As measured, ZrS2 (hexagonal, P-3m1) has a density of 3.87 g/cm³. r2SCAN+D3(BJ) gives ZrS2 (R-3m) an a of 3.674 angstrom, a c lattice constant of 52.96 angstrom, a ρ_calc of 3.750 g/cm3, an avg. NN distance rNN of 2.563 angstrom, a distance from sulfur to the closest atom in its first coordination shell of 2.563 angstrom and a d_max from S to its first coordination shell of 2.563 angstrom. mBEEF predicts that TaW3 (Immm) (-2% biaxial strain in the (001) plane) has a DOS within ~0.2 eV of EF of 0.364 states/eV per atom, an avg. Fermi velocity vF of 8.442 10⁵ m/s, an energy difference ΔE with respect to the unstrained lattice of 21.30 meV/atom and an average in-plane normal stress (+ tensile, − compressive) of -11.10 GPa.